{"formula": "a-HfO2-coated WSe2 monolayer", "case": "O dangling bond (backed by two Hf) (charge -1; 1.6 Å into the amorphous HfO2 from the interface; nearest its centre are O at 0.0 Å, Hf at 2.0 Å and Hf at 2.0 Å) in a stack", "xc": "PBEsol on HSE06+D3(BJ) geometries", "remark": "atoms' shifts narrowly missed their lab check; one small model of the interface", "initial-state shift in the 3d binding energy of one selenium atom caused by the defect centered 3.5 Å away [eV]": -0.25, "initial-state shift in the 1s binding energy of one oxygen atom caused by the defect centered 3.6 Å away [eV]": -0.18, "mean defect-induced chemical shift of the oxygen 1s binding energy (initial state, 2 atoms at 3.7 Å from the defect centre) [eV]": -0.33, "initial-state shift in the 3d binding energy of one selenium atom caused by the defect centered 3.9 Å away [eV]": -0.12, "initial-state shift in the 4f binding energy of one hafnium atom caused by the defect centered 3.9 Å away [eV]": -0.18, "mean defect-induced chemical shift of the oxygen 1s binding energy (initial state, 2 atoms at 4.0 Å from the defect centre) [eV]": -0.31}